Calculated properties

Task: estimate the PBEsol result for GaS₄Zr₂ (P2/m).
Answer: density of states within about 0.4 eV of the Fermi level 0.323 states/eV per atom

Task: estimate the HSE06 result for a neutral Y-on-Sn antisite (site 2 of 2) in Y8InSn5 (I-4) (28-atom cell).
Answer: density of states within about 0.4 eV of the Fermi level 0.495 states/eV per atom

Q: What does OFR2 give for InNZr₃ (Cmcm)?
A: The density of states within about 0.4 eV of the Fermi level is 0.576 states/eV per atom.

Q: What does HSE06 give for Cd substituting for Sc in MgScNiCu (F-43m) (1 in 8)?
A: The density of states within about 0.4 eV of the Fermi level is 0.472 states/eV per atom.

Q: What does r2SCAN+SOC give for the point defect Ga_Ge in Ge₃Y₅ (P6₃/mcm) (substitution level 1/12)?
A: The density of states within about 0.4 eV of the Fermi level is 0.524 states/eV per atom.

Task: estimate the BEEF-vdW result for the point defect V_Se (q = 0) (site 2 of 2) in As₂Sc₆Se₃Si (C2/m) (36-atom supercell).
Answer: density of states within about 0.4 eV of the Fermi level 0.386 states/eV per atom

Q: What does HSE06 give for Ag₉AuSn₄ (P1) (far configuration)?
A: The density of states within about 0.4 eV of the Fermi level is 0.263 states/eV per atom.

Task: estimate the PBEsol result for Cu₅Ni (Amm2).
Answer: density of states within about 0.4 eV of the Fermi level 0.525 states/eV per atom

Q: What does r²SCAN give for Fe substituting for Pt (4-fold site) in Sr2IrPt3Al4 (C222) (1 in 9)?
A: The density of states within about 0.4 eV of the Fermi level is 0.458 states/eV per atom, the spin polarisation near the Fermi level is -5.46 %, the net spin moment of the cell is 1.811 μB and the largest spin moment on one atom is 2.488 μB.

Q: What does OFR2 give for Ca₂Pt₃Si₄Zn (P4̄m2)?
A: The density of states within about 0.4 eV of the Fermi level is 0.382 states/eV per atom.

Q: What does PBEsol give for AsAuBi (P2₁3)?
A: The density of states within about 0.4 eV of the Fermi level is 0.432 states/eV per atom, the shear modulus (Hill average) is 23.69 GPa, the Young's modulus (Hill average) is 65.29 GPa, the elastic constant C11 is 132.7 GPa, the elastic constant C12 is 67.63 GPa and the elastic constant C44 is 19.11 GPa.

Q: What does optB88-vdW give for the point defect Ti_Ga (q = 0) in GaPdRhTi (I4̄m2) (32-atom supercell) (remark: doubtful: the average over energy may be far from the value at the Fermi level itself, and can even change the other way)?
A: The density of states within about 0.4 eV of the Fermi level is 0.585 states/eV per atom.

Task: estimate the PBEsol result for the point defect Ga_Si (site 6 of 7) in C₃Ge₄Si₇ (P1) (substitution level 1/14).
Answer: density of states within about 0.4 eV of the Fermi level 0.100 states/eV per atom

Q: What does MS-B86bl give for HfZrBi (Pnma)?
A: The density of states within about 0.4 eV of the Fermi level is 0.765 states/eV per atom.

Task: estimate the r2SCAN+rVV10 result for CuP₂Pd₇ (Fmmm).
Answer: density of states within about 0.4 eV of the Fermi level 0.451 states/eV per atom

Q: What does PBEsol give for the point defect V_Co (q = 0) in CoFe (P6̄m2) (36-atom supercell) (remark: doubtful: it relaxed to a cell whose proportions differ from the given one's by over 8%)?
A: The density of states within about 0.4 eV of the Fermi level is 1.554 states/eV per atom, the spin polarisation near the Fermi level is 9.21 %, the net spin moment of the cell is 5.061 μB and the largest spin moment on one atom is 1.561 μB.